DFT results

| formula | symmetry | case | method | density of states within about 0.4 eV of the Fermi level [states/eV per atom] |
|---|---|---|---|---|
| CsCl-type ruthenium monosilicide | Pm-3m | Ca at the Ru position (Ca_Ru), substitution level 1/16 | HSEsol | 0.151 |